| compound | symmetry | case | theory | surface energy σ [J m⁻²] |
|---|---|---|---|---|
| C₂TaTi | R-3m, no. 166 | (10-11) surface plane, a half-occupied layer of Ti termination above C | r2SCAN meta-GGA | 3.17 |
| NiPt₅ | P4/mmm, no. 123 | (103) surface plane, NiPt₅ termination above NiPt₅ | r2SCAN meta-GGA | 1.72 |
| LaY2Ni9 | R-3m | (01-12) surface, ending in 3 Ni over Y | r2SCAN meta-GGA | 1.75 |
| ErMn₂ | P6₃/mmc, no. 194 | (10-10) surface plane, Er₂Mn termination above Mn | r2SCAN meta-GGA | 1.35 |
| SeS | Fddd | (010) surface, ending in S over 2 Se | r2SCAN+rVV10 | 0.07 |
| NRh₂Zr₆ | C2/m, no. 12 | (001) surface plane, Zr termination above Rh | r2SCAN meta-GGA | 1.73 |
| InLaPt | P-62m, no. 189 | (10-10) surface plane, a half-occupied layer of InLaPt termination above In | r2SCAN meta-GGA | 1.16 |
| AsTa₂ | Pnnm, no. 58 | (010) surface plane, Ta termination above TaAs | r2SCAN meta-GGA | 1.99 |